tetragonal Na₆SbPS₈ (P4̄) by revPBE (remark: doubtful: it includes the strain energy of another functional's geometry) => ΔE_f -0.8 eV per atom
triclinic AlInPO₅ (P1) by revPBE+D3(BJ) (remark: doubtful: it includes the strain energy of another functional's geometry) => enthalpy of mixing ΔH_mix from the P1̄ end members In₂PO₅ and Al₂PO₅ -22.67 meV/atom
VNbN2 (P3m1), (11-20) surface, 7.8 Å film by PBE => electronic density of states near the Fermi level (within about 0.2 eV) 0.561 states/eV per atom
(101̄0) hexagonal InGaO₃ surface (P6₃/mmc), 5.8-Å-thick slab by PBEsol => IP 6.4 eV
(100) tetragonal LiSbTe₂ surface (P4̄2₁m), 11.0-Å-thick slab by HSE06 (remark: doubtful: the cell's symmetry or starting geometry may have kept it from a lower structure) => computed band gap 0.5 eV
AgIn, thin (100)-oriented layer, ≈7-Å-thick layer with the outermost In substituted by Sn, indices in the ordered crystal's lattice basis by r²SCAN => electronic density of states near the Fermi level (within about 0.2 eV) 0.545 states/eV per atom
2H-WSSe by rev-vdW-DF2 => effective mass of electrons 0.46 m0
beta-RuP₄ (P1̄) by PBEsol => computed min. direct gap 1.236 eV; vs measured: band gap 0.64 eV (h, triclinic, powder, 400 to 550 K, thermal gap, twice the resistivity activation energy, resistivity vs temperature)
wurtzite HgS (P63mc), (10-10) surface, 3.6 Å film by r²SCAN => γ_surf 0.2 J/m2
trigonal Ge₂Sb₂S₅ (P3̄m1) by rev-vdW-DF2 => average volume per atom 22 Å^3/atom
ordered Hf₀.₅Zr₀.₅Si, thin (010)-oriented layer, around 11 Å in thickness, indices relative to the ordered structure's axes by PBEsol => work function φ 3.9 eV
Pt2GeSi (P21/m) by PBE => electronic density of states near the Fermi level (within about 0.4 eV) 0.282 states/eV per atom